Calculated properties

## LuCd$_2$SbO$_6$ [#146]
r2SCAN meta-GGA results
Lu 5d PDOS per atom integrated over occupied states: 1.3
band center ε_5d − E$_{VBM}$ of occupied Lu states: -2.93 eV
Lu 4f PDOS per atom integrated over occupied states: 14
band center ε_4f − E$_{VBM}$ of occupied Lu states: -1.55 eV
Cd 4d PDOS per atom integrated over occupied states: 9.9
band center ε_4d − E$_{VBM}$ of occupied Cd states: -6.35 eV

## FeNiRhGa [#216]
r2SCAN meta-GGA results
Ga 4s PDOS per atom integrated over occupied states: 1.2
centroid of the occupied Ga 4s PDOS (E$_F$ = 0): -7.90 eV
Ga 4p PDOS per atom integrated over occupied states: 2.6
centroid of the occupied Ga 4p PDOS (E$_F$ = 0): -4.29 eV

## Li$_2$AgSn$_2$ [#141]
r2SCAN meta-GGA results
Ag 4d PDOS per atom integrated over occupied states: 9.8
centroid of the occupied Ag 4d PDOS (E$_F$ = 0): -5.16 eV
Sn 5s PDOS per atom integrated over occupied states: 1.5
centroid of the occupied Sn 5s PDOS (E$_F$ = 0): -7.22 eV
Sn 5p PDOS per atom integrated over occupied states: 3.2
centroid of the occupied Sn 5p PDOS (E$_F$ = 0): -2.38 eV

## Li4Y3SbSe8 [R-3m]
r2SCAN meta-GGA results
Y 4d PDOS per atom integrated over occupied states: 1.8
Sb 5s PDOS per atom integrated over occupied states: 1.9
band center ε_5s − E$_{VBM}$ of occupied Sb states: -7.93 eV
Sb 5p PDOS per atom integrated over occupied states: 2.3
Se 4p PDOS per atom integrated over occupied states: 4.9
band center ε_4p − E$_{VBM}$ of occupied Se states: -2.27 eV

## Nb2V4Zn3N3 [C2/c]
r2SCAN meta-GGA results
Nb 4d PDOS per atom integrated over occupied states: 4.2
centroid of the occupied Nb 4d PDOS (E$_F$ = 0): -2.75 eV
V 3d PDOS per atom integrated over occupied states: 3.8
centroid of the occupied V 3d PDOS (E$_F$ = 0): -2.66 eV
Zn 3d PDOS per atom integrated over occupied states: 9.9
centroid of the occupied Zn 3d PDOS (E$_F$ = 0): -7.47 eV

## Rb$_3$AgGe$_4$ [#59]
r2SCAN meta-GGA results
Ge 4p PDOS per atom integrated over occupied states: 3.0
band center ε_4p − E$_{VBM}$ of occupied Ge states: -1.83 eV

## SrAg$_4$Sn$_2$ [#136]
r2SCAN meta-GGA results
Ag 4d PDOS per atom integrated over occupied states: 9.8
centroid of the occupied Ag 4d PDOS (E$_F$ = 0): -4.89 eV
Sn 5s PDOS per atom integrated over occupied states: 1.6
centroid of the occupied Sn 5s PDOS (E$_F$ = 0): -7.42 eV
Sn 5p PDOS per atom integrated over occupied states: 3.5
centroid of the occupied Sn 5p PDOS (E$_F$ = 0): -2.28 eV

## Sr$_2$PmPaS$_6$ [#14]
r2SCAN+rVV10 results
Pm 5d PDOS per atom integrated over occupied states: 1.9
Pa 6d PDOS per atom integrated over occupied states: 2.8
Pa 5f PDOS per atom integrated over occupied states: 1.7
band center ε_5f − E$_{VBM}$ of occupied Pa states: -0.93 eV
S 3p PDOS per atom integrated over occupied states: 4.8
band center ε_3p − E$_{VBM}$ of occupied S states: -1.36 eV